Within HSE06, a Si vacancy with added H near the interface of SiO2 on Si(001) (model 3) (3.4 Å into the Si from interface 1) (remark: one site in one model; this method missed its lab check) is found to have an isotropic Si-29 hyperfine coupling of the atom with the most spin (charge state 0) of -298.8 MHz.
Within HSE06, an N vacancy near the interface of Si3N4 on Si(001) (1.6 Å into the amorphous Si3N4 from interface 2, at a site bonded to 3 Si) (remark: one site in one model; this method missed its lab check) is found to have an isotropic Si-29 hyperfine coupling of the atom with the most spin (charge state 0) of -1143.0 MHz.